Computed values

Calculations on CrAuS2 (No. 166) with r2SCAN + spin-orbit coupling yield a MCA constant of -0.53 MJ/m³ and a MAE of -0.26 meV per magnetic atom.
With r2SCAN meta-GGA, we obtain for RhOsEuSi2 (No. 119) a free-carrier plasma energy without interband screening of 3.67 eV, a minimum Drude plasma frequency over polarization directions of 3.32 eV, a lowest plasmon frequency of 16.60 eV, a solar-weighted absorptance of an optically thick sample of 49 %, a daylight transmission at 10 nm thickness of 30 % and a spectral width of the indefinite-permittivity range of 0.00 eV.
With r2SCAN meta-GGA, we obtain for HfCoSi (Cmcm) a Re(ε) at 633 nm of -0.18 and an ε2 at 633 nm of 18.
With r2SCAN meta-GGA, we obtain for Pt6Rh5Ni (No. 71) an unscreened plasma frequency of 5.54 eV, a Fermi velocity vF (rms) of 3.63 ×10⁵ m/s, a ρλ of 6.71 ×10⁻¹⁶ Ω m², a min. plasma freq. of 5.25 eV, a highest plasma frequency ωp in any direction of 5.71 eV and a ρ × λ (best axis) of 6.30 ×10⁻¹⁶ Ω m².
With r2SCAN+U+rVV10 shifted to the HSE06 gap, we obtain for NH4MnCl3 (No. 14) a long-wavelength index of refraction of 1.71, an electronic dielectric constant of 2.93, a refractive index at 589 nm of 1.74, a long-wavelength birefringence of 0.003, a refractive-index anisotropy at 589 nm of 0.003 and a constringence of 42.
With r2SCAN+U shifted to the HSE06 gap, we obtain for Fe3O4F2 (No. 12) an index of refraction for 589 nm light polarized perpendicular to the bc-plane of 2.25, a refractive index nc at 589 nm of 2.56 and an index of refraction for b-polarized light (589 nm) of 2.93.
With r2SCAN meta-GGA, we obtain for CaPd6Sn6 (Immm) an average QTAIM atomic volume of Ca of 13.9 Å3, an average QTAIM atomic volume of Pd of 18.5 Å3 and an average QTAIM atomic volume of Sn of 21.2 Å3.
Calculations on FeMgP2O7 (No. 2) with r2SCAN+U yield a ⟨q_Bader⟩(Mg) of 1.79 e, a ⟨q_Bader⟩(Fe) of 1.54 e, a ⟨q_Bader⟩(P) of 3.89 e and a ⟨q_Bader⟩(O) of -1.59 e.